First-principles data

rev-vdW-DF2 run on reaction Ru(Me-amd)2(CO)2* + H* → Ru(Me-amd)(CO)2* + HMe-amd* on Ru(10-15) precovered with 11.8 H per nm², 1.69 nm² cell, HMe-amd: N,N'-dimethylacetamidine, Me-amd: N,N'-dimethylacetamidinate (remark: the barrier may be far too high, as the path may not begin at the reactant's lowest pose; the barrier may be too low, as DFT didn't follow the whole path; DFT didn't follow the whole path) finished: r(Ru···N) of the scissile bond in the transition structure = 2.20 Å, transition-state N–H distance for the bond being formed = 1.74 Å, imaginary frequency of the transition state (magnitude, rigid slab) = 397 cm^-1, Bader charge on the adsorbate in the transition state (net) = -0.91 e, zero-point energy correction to the forward activation energy = -0.04 eV